Computed values

Q: What does r2SCAN+rVV10 give for SiH3Cl adsorbed on bare anatase TiO2(101) (coverage 0.86 per nm², intact) (remark: at best metastable, as a reacted form is lower in r2SCAN+rVV10)?
A: The shortest adsorbate–surface Cl–Ti distance is 2.85 Å, the largest Δd(Si-Cl) on adsorption is 0.028 Å and the largest Δd(Si-H) on adsorption is -0.005 Å.

Task: estimate the r2SCAN+rVV10 result for AlMe2Cl adsorbed on bare tetragonal SrTiO3(001), TiO2-ended (adsorbed without dissociation, 0.83/nm²) (remark: partly dissociated, with a bond stretched by over 18%; the real surface's reconstruction is left out; at best metastable, as a reacted form is lower in r2SCAN+rVV10).
Answer: shortest adsorbate–surface Cl–Ti distance 2.81 Å, shortest adsorbate–surface C–Ti distance 2.24 Å, shortest adsorbate–surface Al–O distance 1.88 Å, largest Δd(Al-C) on adsorption 0.360 Å and largest Δd(Al-Cl) on adsorption 0.211 Å

Q: What does r2SCAN+rVV10 give for HCl adsorbed on bare Ti(0001) (coverage 0.84 per nm², reacted: split into Cl (on Ti) and H (on Ti), 1 Cl-H bond opened) (remark: the slab's magnetism is unchecked; the slab's magnetism is probably much exaggerated)?
A: The shortest adsorbate–surface Cl–Ti distance is 2.49 Å and the shortest adsorbate–surface H–Ti distance is 1.96 Å.